First-principles data

Crystal	Symmetry	Case	Theory	Result
TiTa$_{4}$S$_{10}$	-	2D sheet	r²SCAN+SOC	D(E) averaged from about 0.2 eV below to about 0.2 eV above E$_{F}$ 0.578 states/eV per atom
NbSnTe$_{4}$	P-6m2	at 4 GPa	LDA	D(E) averaged from about 0.2 eV below to about 0.2 eV above E$_{F}$ 0.885 states/eV per atom
ruthenium aluminide (RuAl)	Pm-3m	on the lattice of CoAl	AM05	D(E) averaged from about 0.2 eV below to about 0.2 eV above E$_{F}$ 0.631 states/eV per atom; average electron speed at the Fermi level 6.726 10⁵ m/s
Be$_{4}$CuP$_{3}$	P-6m2	at 1 GPa	r²SCAN	D(E) averaged from about 0.2 eV below to about 0.2 eV above E$_{F}$ 0.337 states/eV per atom
CuRhLa$_{2}$Sb$_{4}$	P-4m2	-	PBEsol	D(E) averaged from about 0.2 eV below to about 0.2 eV above E$_{F}$ 0.597 states/eV per atom
WSiC$_{2}$	P3m1	-0.5% uniaxial strain along [11-20]	PBEsol	D(E) averaged from about 0.2 eV below to about 0.2 eV above E$_{F}$ 0.333 states/eV per atom
Cu3Au-type Ni$_{3}$Pt	-	-	LAK	D(E) averaged from about 0.2 eV below to about 0.2 eV above E$_{F}$ 1.113 states/eV per atom; average electron speed at the Fermi level 2.942 10⁵ m/s; spin polarisation of the electronic states near the Fermi level -75.05 %; largest single-site spin moment (m$_{max}$) 0.979 μB
Co$_{2}$Pt$_{4}$Ge$_{3}$	Amm2	-	PBEsol	D(E) averaged from about 0.2 eV below to about 0.2 eV above E$_{F}$ 0.680 states/eV per atom; spin polarisation of the electronic states near the Fermi level -42.61 %; largest single-site spin moment (m$_{max}$) 0.789 μB